* zirconium titanium sulfide ZrTiS2 (#99), (110) surface, 9.8-Å-thick slab: LDA (remark: doubtful: it includes the strain energy of another functional's geometry) γ_surf 0.84 J/m^2
* TiB (Pnma), (001) surface, 6.8 Å film: GGA-PBEsol γ_surf 3.40 J/m^2
* lithium palladium oxide Li2PdO2 (#71), (010) surface, 3.8-Å-thick slab: MACE-MPA-0+D3(BJ) (machine-learned potential) γ_surf 1.11 J/m^2
* (11-20)-oriented InBP2 surface (#156), 3.7-Å-thick slab: LDA (remark: doubtful: it includes the strain energy of another functional's geometry) γ_surf 0.28 J/m^2
* hafnium oxide (HfO2) (#137), (100) surface, 7.1-Å-thick slab: vdW-DF-cx (remark: doubtful: it includes the strain energy of another functional's geometry) γ_surf 1.48 J/m^2
* (110)-oriented cubic zinc sulfide surface, 9.6-Å-thick slab: PBEsol+D3 γ_surf 0.84 J/m^2
* (110)-oriented CsCl-type cesium iodide surface (#221), 6.6-Å-thick slab: r²SCAN (remark: doubtful: it includes the strain energy of another functional's geometry) γ_surf 0.13 J/m^2
* (010)-oriented intermetallic TaW2Mo2 surface (#42), 4.5-Å-thick slab: EAM (force field) γ_surf 2.28 J/m^2